crystal & system & functional & remark & free energy rise between the two structures that determine the ωB97M-V barrier (25 °C) [kJ/mol] \\
\hline
cleavage of the Si–O bond in the borosilicate glass model cluster SiF$_{3}$-OB(OH)$_{2}$ by aqueous HF & plus 3 explicit H2O, etchant conc. 1 M, proceeding associatively & B3LYP-D4/C-PCM & this method missed its lab check & 23.7 \\
aqueous cleavage of the Si-O bond of Si(CH=CH2)(OH)2-OSiH3 (a cluster model of a low-k film or a silane's monolayer) by HF with H3O⁺ & associative mechanism, 3 additional explicit waters, preformed etchant complex at 1 mol/L & B3LYP-D4/C-PCM & this method missed its lab check & 70.0 \\
Si-Si bond cleavage in Si(SiH$_{3}$)$_{2}$F-SiH$_{3}$ (a cluster model of silicon) by HF in aqueous solution & plus 3 explicit H2O, etchant conc. 1 M, proceeding associatively & B3LYP-D4/C-PCM & this method missed its lab check; the vibrations don't confirm a saddle & 113.1 \\
aqueous cleavage of the Si-N bond of Si(OH)2-NH in the ring Si(OH)2NH(SiH2NH)2 (a cluster model of silicon nitride) by water & +3 explicit H2O, pure H2O, direct, no adduct & B3LYP-D4/C-PCM & this method missed its lab check; ωB97M-V's Si-N barriers are far below those from measured etch rates & 93.2 \\
water-induced Ge–O bond scission in aqueous Ge(OH)$_{3}$-OGe(OH)$_{3}$ (a molecular model of GeO$_{2}$) & associative pathway in pure water, 3 extra explicit H2O & B3LYP-D4/C-PCM & this method missed its lab check & 39.9 \\
oxidation of the Si-Si linkage in SiH$_{2}$F-SiH$_{3}$ (a molecular model of silicon) in aqueous media with H$_{2}$O$_{2}$ as the oxidant & 3 extra explicit H2O, [etchant] = 1 M, multistep oxidation pathway & B3LYP-D4/C-PCM & this method missed its lab check & 77.7 \\
NH$_{4}$⁺-assisted W–O cleavage by aqueous HF$_{2}$⁻ in the WO$_{2}$(OH)-OWO$_{2}$OH model of WO$_{3}$ & explicit solvation by 3 extra waters, 1 molar etchant in preassociated form, bond from metal to entering group formed first & B3LYP-D4/C-PCM & this method missed its lab check; the metal has fewer neighbors than in many solids, so may react far more easily than its film; the metal may hold too few waters; ωB97M-V's barriers on metals are below measured ones; forms with a further bridge, which can be much lower, were left out & 52.5 \\
reaction Hf(OH)$_{3}$-OHf(OH)$_{3}$ + HO$_{2}$⁻ (aq, Hf-O cleavage, anion O-O bond kept, HfO$_{2}$ cluster model) & 3 additional explicit waters, etchant concentration 1 mol/L, via initial coordination of the entering group to the metal & B3LYP-D4/C-PCM & this method missed its lab check; the metal has fewer neighbors than in many solids, so may react far more easily than its film; the metal may hold too few waters; ωB97M-V's barriers on metals are below measured ones; forms with a further bridge, which can be much lower, were left out & 48.9 \\
H$_{3}$O⁺-assisted cleavage of the Zr–N bond in ZrF$_{3}$-NHZr(OH)$_{3}$ (a model cluster for the oxidized zirconium nitride surface) by HF in water & explicit solvation by 3 extra waters, 1 molar etchant in preassociated form, bond from metal to entering group formed first & B3LYP-D4/C-PCM & this method missed its lab check; the metal has fewer neighbors than in many solids, so may react far more easily than its film; the metal may hold too few waters; ωB97M-V's barriers on metals are below measured ones; forms with a further bridge, which can be much lower, were left out & 55.4 \\
wet-chemical oxidation of the Ge-H bond in GeH(GeH$_{3}$)$_{2}$-H (cluster model for Ge) with an aqueous H$_{2}$O$_{2}$ solution & +4 explicit H2O, 1 M etchant, 1-step oxidation & B3LYP-D4/C-PCM & this method missed its lab check; B3LYP-D4 and ωB97M-V disagree, so the saddle may be misplaced; ωB97M-V's barriers for Ge and SiGe are far above those from measured etch rates & 115.2 \\
H$_{3}$PO$_{4}$-promoted hydrolytic cleavage of the Si–O bond of Si(NHSiH$_{3}$)$_{2}$(OH)-OSiH$_{3}$ (a cluster representing silicon oxynitride) in water & plus 3 explicit H2O, etchant conc. 1 M, proceeding associatively & B3LYP-D4/C-PCM & this method missed its lab check & 65.8 \\
HF-mediated Si–O bond scission in the SiO$_{2}$ model cluster SiF$_{3}$-OSi(OH)F$_{2}$ in water & plus 3 explicit H2O, etchant conc. 1 M, proceeding associatively & B3LYP-D4/C-PCM & this method missed its lab check & 12.5 \\